compound, case, method, remark, ΔE_uptake of the ligand [eV]
"fluorinated monoclinic ZrO2(-111), with 18.0 F per nm²", "reaction Zr(OCH3)3* + F* + CH3OH(g) → Zr(OCH3)4* + HF(g) at a top Zr atom (originally bonded to 6 F; already out on the surface, 6.4 Å from its lattice site), in a rebuilt form of the surface, 1.33 nm² cell", rev-vdW-DF2//r²SCAN+rVV10, "not checked against measurements; includes a rearrangement of the surface; the surface has many rebuilt forms, and lower ones may exist; the surface is metastable, as it has a lower form", 0.00